Compound & Method & Remark & Transition-state Ir–C bond length for the bond being broken [Å] & net QTAIM charge on the adsorbate in the transition state [e] & ΔZPE‡ (forward) [eV] \\
\hline
step Ir(cyclo-CCH$_{2}$CH$_{2}$CHCHCH$_{2}$CH$_{2}$CH)(EtCp)* → Ir(EtCp)* + cyclo-CCH$_{2}$CH$_{2}$CHCHCH$_{2}$CH$_{2}$CH* on Ir(211) & rev-vdW-DF2 & the saddle has no imaginary mode on a rigid slab & 2.42 & -0.35 & -0.01 \\